rhombohedral BaTiO3 in R3m, Pt on Ti's site, with the pure elements as reservoirs by HSE (remark: a hybrid suits this metal reservoir poorly; not checked against measurements) => E_f(q = +4, EF = E_VBM) 6.16 eV, E_f(q = +2, EF = E_VBM) 6.94 eV, E_f(q = +1, EF = E_VBM) 7.66 eV, E_f(q = -1, EF = E_VBM) 11.43 eV, E_f(q = -2, EF = E_VBM) 14.54 eV